Zr6NbRh2 (space group C2/m) by r²SCAN -> enthalpy of formation -0.31 eV atom⁻¹
Ca1 Pd1 Sr3 (space group Cm, No. 8) by r²SCAN -> elastic tensor component C$_{46}$ -2.4 GPa
Ba1 O3 Te1 (space group Pnma, No. 62) by r²SCAN -> V$_{zz}$(Ba) 7.92 ×10²¹ V/m², asymmetry parameter of the electric field gradient at Ba 0.46, magnitude of the Ba quadrupole coupling constant 45.2 MHz, highest Ba NQR frequency 23.4 MHz, V$_{zz}$(Te) -42.5 ×10²¹ V/m², asymmetry parameter of the electric field gradient at Te 0.12
Al1 Ga1 La2 (space group P2$_1$/m, No. 11) by r²SCAN -> mean net atomic charge of La from Bader analysis 1.21 e, mean net atomic charge of Ga from Bader analysis -1.81 e, mean net atomic charge of Al from Bader analysis -0.61 e
Cu2 Sn1 Y2 (space group P4/mbm, No. 127) by r²SCAN -> wavelength at the reflectance minimum 440 nm, minimum reflectance of the dip 47 %
Te1 Zr7 (space group Fm-3m, No. 225) by r²SCAN -> absorption cross section per unit volume of a small sphere in water from 400 to 700 nm 13 μm²/μm³, absorption cross section per unit volume of a small sphere in water from 700 to 1350 nm 5.2 μm²/μm³
Ca1 O6 Sc4 (space group Cmcm, No. 63) by r²SCAN -> CIE 1976 lightness 68, a* (CIELAB colour) 27, CIELAB b* (+ yellow, − blue) 83, C* 87
Cu3 Pt2 Y1 (space group P6/mmm, No. 191) by r²SCAN -> real permittivity ε′ at 633 nm -7.4, ε$_2$ at 633 nm 15